DFT results

r²SCAN+rVV10 predicts that C6H6N2O4S in P21 has an electron effective mass along b of 7.5 m_0, a conduction-band effective mass at 12° from the normal to the (001) plane of 10 m_0 and an electron m* at 12° relative to the a axis of 15 m_0.
r²SCAN gives ponomarevite (K₄Cu₄OCl₁₀) an electron m* at 20° relative to the a axis of 16 m_0 and an electron effective mass along b of 38 m_0.
r²SCAN+rVV10 gives C9H6CrO3 in P21/m an electron m* at 19° relative to the a axis of 2.1 m_0, an electron effective mass along b of 2.6 m_0 and a conduction-band effective mass at 19° from the normal to the (001) plane of 8.1 m_0.
r²SCAN+rVV10 predicts that TlAgUS3 in Cmcm has an electron effective mass along the a axis of 1.9 m_0, an electron effective mass along b of 14 m_0 and an electron m* (∥ c) of 18 m_0.
r²SCAN+rVV10 predicts that HfGeSe3 in Pnma has an electron effective mass along b of 0.19 m_0, an electron effective mass along the a axis of 6.6 m_0 and an electron m* (∥ c) of 6.7 m_0.
r²SCAN+rVV10 gives C₂₄H₂₄N₂O₈ in P1̄ an effective mass of electrons (17° from the normal to the a–c plane) of 2.8 m_0 and an electron m* at 16° relative to the a axis of 3.8 m_0.
r²SCAN+U gives Fe3Cr2V(PO4)6 in P1 an electron m* at 10° relative to [011] of 4.1 m_0, an electron m* at 7° relative to [011̄] of 9.7 m_0 and an electron eff. mass (10° off the (100) normal) of 14 m_0.
r²SCAN+rVV10 gives GaSbS₃ in Pnma an electron effective mass along the a axis of 0.60 m_0, an electron effective mass along b of 0.65 m_0 and an electron m* (∥ c) of 1.1 m_0.
r²SCAN+rVV10 gives NpIBr₃ in Pmma an electron effective mass along b of 5.7 m_0.
r²SCAN gives KY(SeO₃)₂ in Pnma an electron effective mass along b of 3.0 m_0, an electron effective mass along the a axis of 6.0 m_0 and an electron m* (∥ c) of 10 m_0.
r²SCAN+rVV10 gives KMg₂Cd₂As₃ in R3̄m an in-plane (ab) electron effective mass of 0.067 m_0 and an electron m* (∥ c) of 0.18 m_0.
r²SCAN gives Rb₂Hg₂TeO₆ in C2/m an electron effective mass along b of 0.30 m_0, an electron m* at 7° relative to the a axis of 0.35 m_0 and a conduction-band effective mass at 7° from the normal to the (001) plane of 0.64 m_0.
r²SCAN+rVV10 predicts that Li₂Ca₂BiSb in P6̄m2 has an in-plane (ab) electron effective mass of 0.33 m_0 and an electron m* (∥ c) of 0.98 m_0.
r²SCAN predicts that EuCN2 in Pnma has an electron effective mass along b of 0.53 m_0, an electron m* (∥ c) of 0.67 m_0 and an electron effective mass along the a axis of 1.3 m_0.
r²SCAN+U gives AgNiCoF₆ in C2/c an electron eff. mass (28° off the (100) normal) of 5.9 m_0 and a conduction-band effective mass along the [101̄] axis of 22 m_0.
r²SCAN+rVV10 predicts that C12H11NO3 in Pc has an electron effective mass along the a axis of 1.8 m_0, an electron effective mass along b of 18 m_0 and an effective mass of electrons along the ab-plane normal of 25 m_0.
r²SCAN+rVV10 gives Cs₃GeSe₃ in C2/c an electron eff. mass (10° off the (100) normal) of 0.59 m_0, an electron effective mass along b of 1.0 m_0 and an electron effective mass along a direction 10° from [001] of 1.3 m_0.
r²SCAN+rVV10 gives KCaHoBr₆ in P3̄1c an in-plane (ab) electron effective mass of 2.7 m_0 and an electron m* (∥ c) of 9.3 m_0.
r²SCAN+rVV10 predicts that In₂HfI₄Br₂ in C2/m has an electron effective mass along b of 0.61 m_0, an electron m* at 6° relative to [101̄] of 1.1 m_0 and a conduction-band effective mass at 25° from the normal to the (001) plane of 7.6 m_0.
r²SCAN+U predicts that La4Mn3TiO12 in P-1 has an electron m* at 8° relative to [110] of 0.52 m_0, a conduction-band effective mass at 9° from the normal to the (001) plane of 1.2 m_0 and an electron m* at 8° relative to [11̄0] of 1.6 m_0.
r²SCAN+rVV10 predicts that U(HPO₃)₂ in P3̄m1 has an in-plane (ab) electron effective mass of 7.2 m_0.
r²SCAN+rVV10 predicts that K2RuCl6 in C2/m has an electron effective mass along a direction 8° from [001] of 15 m_0, an electron effective mass along b of 22 m_0 and an electron eff. mass (8° off the (100) normal) of 33 m_0.
r²SCAN+U+rVV10 predicts that TlBiMn₂Cl₈ in P1̄ has an electron m* at 2° relative to [11̄0] of 1.0 m_0, an electron m* at 8° relative to [111̄] of 9.6 m_0 and an electron m* at 13° relative to [111] of 16 m_0.
r²SCAN+rVV10 predicts that C₁₁H₁₆O₃ in C222₁ has an electron m* (∥ c) of 12 m_0, an electron effective mass along the a axis of 14 m_0 and an electron effective mass along b of 18 m_0.
r²SCAN gives Zr(SO4)2 in Pnma an electron effective mass along b of 0.72 m_0, an electron m* (∥ c) of 5.1 m_0 and an electron effective mass along the a axis of 30 m_0.
r²SCAN+rVV10 predicts that K₃Y₂SbTe₆ in C2/m has a conduction-band effective mass at 4° from the normal to the (001) plane of 0.99 m_0, an electron m* at 4° relative to the a axis of 1.6 m_0 and an electron effective mass along b of 2.9 m_0.
r²SCAN+rVV10 gives C₁₄H₁₄CuN₄O₈ in P1̄ an electron effective mass at 6° from the b axis of 21 m_0.
r²SCAN+rVV10 gives C9H13NO6S in P21 an electron effective mass along b of 9.5 m_0 and an electron eff. mass (4° off the (100) normal) of 26 m_0.
r²SCAN gives FrTlCuF₆ in Imma an electron m* (∥ c) of 1.6 m_0, an electron effective mass along b of 1.7 m_0 and an electron effective mass along the a axis of 1.9 m_0.
r²SCAN+U predicts that BiCrO₃ in R3c has an in-plane (ab) electron effective mass of 0.59 m_0 and an electron m* (∥ c) of 0.50 m_0.
r²SCAN+U+rVV10 predicts that SnVCl₆ in P3̄1c has an in-plane (ab) electron effective mass of 1.2 m_0 and an electron m* (∥ c) of 0.84 m_0.
r²SCAN predicts that Ba₈Hf₃Sb₄O₂₄ in I4/mmm has an in-plane (ab) electron effective mass of 0.47 m_0 and an electron m* (∥ c) of 1.3 m_0.